First-principles data

crystal & space group & case & theory & remark & result & measured \\
\hline
Mo$_{2}$GaC (11$\bar{2}$0) surface & R3m & 7.5 Å film & HSE12 & - & vacuum work function 3.80 eV & - \\
HfAu$_{4}$Ga & - & (100) surface slab, about 7 Å thick ({110} on the underlying tetragonal axes), with Ni for the outermost Au & GGA-PBEsol & - & mean nearest-neighbour distance 2.550 Å; z$_{max}$ − z$_{min}$ of the atomic positions 4.609 Å; distance from a substituted site to the nearest host atom in the film 2.381 Å & - \\
Ti6WIr5 & Cmmm & neutral Ir vacancy (site 1 of 3), 36-atom cell & r²SCAN & - & density of states within about 0.4 eV of the Fermi energy 0.648 states/eV per atom & - \\
anticotunnite magnesium silicide (001) surface & - & 4.0 Å film & PET-OMAD-S (machine-learned potential) & - & γ$_{surf}$ 0.76 J m-2 & - \\
Ti5Co7 & P-3m1 & - & MEAM (force field) & - & B$_{0}$ 178 GPa & - \\
HfPd$_{2}$Au$_{6}$ (001) surface & C2/m & 12.3 Å film & r²SCAN & - & calculated electronic band gap 0.00 eV & - \\
U3Pd2PtIn3 & P-6 & - & r2SCAN+SOC & - & density of states within about 0.4 eV of the Fermi energy 1.118 states/eV per atom; largest atomic spin magnetic moment 2.306 Bohr magnetons; maximum absolute local orbital moment 1.262 Bohr magnetons & - \\
Ba$_{3}$As$_{2}$P & P$\bar{6}$2m & - & r²SCAN & - & unit-cell parameter a 8.653 Å; lattice constant c 6.539 Å & - \\
cadmium iodide & P$\bar{3}$m1 & - & HSE06+D3 & - & calculated electronic band gap 3.27 eV & CdI2 (phase not stated): band gap = 3.1 eV (bulk) \\
zinc-blende lithium chloride (110) surface & - & 11.5 Å film & HSE & - & ionization potential (IP) 8.53 eV & - \\
Hf$_{2}$MoPd & Fm$\bar{3}$m & - & GGA-PBEsol & without LO-TO splitting & top zone-centre optical mode 193 cm^-1 & - \\
SnPt2O6 & C2/m & sheet, 2 layers & mTASK & - & electron affinity χ 4.52 eV & - \\